Calculated properties

According to hybrid DFT (HSE06), Sr2Bi2Se5 in #164 has a theoretical bandgap of 1.14 eV. At the DFT (r2SCAN) level, Ba6IrAu in #11 (ISPIN = 1) shows a theoretical bandgap of 0.00 eV. At the DFT (r2SCAN) level, Tb2Ir2Sn in #15 shows an average volume per atom of 21.6 A^3/atom. At the DFT (r2SCAN) level, TaNbSe in #129 shows a r2SCAN resistivity of a square wire of width 8 nm at 300 K of 96.5 μΩ·cm. According to r2SCAN+rVV10, CuIn5O8 in #216 (remark: the magnetic order is undecided) has a site magnetic moment (max.) of 0.20 Bohr magnetons, a saturation magnetization of 0.01 T, a magnitude of the spin polarisation of the Fermi-level density of states of 90 % and a ferromagnetic stabilization energy relative to the lowest competing magnetic order of 2 meV per magnetic atom. At the rev-vdW-DF2 level, Ne63Cl in Fm-3m (remark: the magnetic order is undecided) shows a site magnetic moment (max.) of 0.91 Bohr magnetons, a saturation magnetization of 0.01 T and a magnitude of the spin polarisation of the Fermi-level density of states of 100 %. At the DFT (r2SCAN) level, the (110) surface of Sc5Pd3 in P4/mmm shows a surface formation energy of 1.30 J/m². According to hybrid DFT (HSE06), TiTaSbO6 in #9 has an average volume per atom of 12.3 A^3/atom. At the DFT (r2SCAN) level, the (111) face of half-Heusler LiMgBi (remark: may be polar) shows a surface formation energy of 0.48 J/m². At the DFT (r2SCAN) level, Y3Fe5Al19 in Cmcm shows a net spin moment of 0.00 μ_B/atom. At the r2SCAN+rVV10 level, NaAgTe in #216 (ISPIN = 1) shows a heat of formation of -0.55 eV/atom. At the DFT (r2SCAN) level, CePd2Sn3 in #57 (remark: the magnetic order is undecided) shows a net spin moment of 0.00 μ_B/atom. At the r2SCAN+rVV10 level, the (01-15) face of Li2Pb2S3 in #166 shows a surface formation energy of 0.37 J/m². According to HSE06 (on a learned potential's structures, which DFT didn't relax again where its forces were small, with any size correction from that potential's own relaxations, and in HSE06's lattice), LiFeGeO4 in #146 (ion: Cu, by: interstitial, directions: 1) has a HSE06-calculated migration energy E_m of Cu_i along the easiest route of 0.518 eV. At the DFT (r2SCAN) level, ScTiN2 in #141 shows an average volume per atom of 10.3 A^3/atom. At the a search for hops corrected in HSE06 (with a learned potential, which alone relaxed some or all structures) level, CaMn3(P2O7)2 in #14 shows a HSE06-calculated migration energy E_m of Cu_i along the easiest route of 1.102 eV. At the DD-r2SCANH with spin-orbit coupling level, AgZn2InS4 in #121 shows a DD-r2SCANH minimum direct gap minus fundamental gap of 0.00 eV. At the hybrid DFT (HSE06) level, Na3Mo2N5 in #80 shows a theoretical E_g^dir of 2.80 eV. According to DFT (r2SCAN), YMnCo3B in #191 has a site magnetic moment (max.) of 3.42 Bohr magnetons, a saturation magnetization of 0.00 T, a magnitude of the spin polarisation of the Fermi-level density of states of 0.00 % and a ferromagnetic stabilization energy relative to the lowest competing magnetic order of -15 meV per magnetic atom. At the DFT (r2SCAN) level, the (041) surface of Ru2SiB2 in Cmmm (remark: perhaps lowered by a distortion) shows a surface formation energy of 0.59 J/m². At the DFT (r2SCAN) level, Ba24Ge7O36(NO4) in #119 shows a calculated density of 5.99 g/cc, a decomposition energy (negative if stable) of 50 meV atom⁻¹ and an E_coh per atom of 5.31 eV/atom. According to a hydrogen-like model (on r2SCAN+rVV10's band mass), the aluminum interstitial (Al_i) in In7GaP8 in #216 (remark: a hydrogen-like estimate) has a donor energy level below the bottom of the conduction band of 0.01 eV. According to r2SCAN+rVV10, TbSnGe in #63 has a bulk modulus K of 74 GPa. At the DFT (r2SCAN) level, LaGaTe2 in #166 shows a heat of formation of -1.15 eV/atom. At the r2SCAN+rVV10 level, Ca8Zn4Ge5Si3O28 in P1 shows a heat of formation of -2.66 eV/atom. According to DFT (r2SCAN), the (105) surface of LaMn2Si2 in I4/mmm has a surface formation energy of 1.38 J/m². According to r2SCAN+rVV10, Zn2TeS in #8 has an average volume per atom of 23.4 A^3/atom. According to hybrid DFT (HSE06), Hg5Te4Se in #160 has a theoretical bandgap of 0.00 eV. At the DFT (r2SCAN) level, Al2Hf5N3 in R-3m (substrate: GaN(0001)) shows an ε_misfit on GaN(0001) (best simple lattice match) of 0.2 %, an in-plane strain for the best match to the GaN(0001) substrate without symmetry breaking of 0.2 %, a misfit strain for the best simple symmetry-preserving match to GaN(0001) of 0.2 % and a minimum coincidence cell area A_min on GaN(0001) for misfit up to 2% of 9 Å². According to DFT (r2SCAN), Cu2GaAlSe2S2 in #5 has an average volume per atom of 20.0 A^3/atom. At the DFT (r2SCAN) level, Mg15MoSi16O48 in #8 shows a calculated density of 4.23 g/cc, a decomposition energy (negative if stable) of 290 meV atom⁻¹ and an E_coh per atom of 5.77 eV/atom. According to DFT (r2SCAN), the (11-1) surface of Ni4B3 in C2/c (no spin) has an E_vac − E_F of 4.80 eV.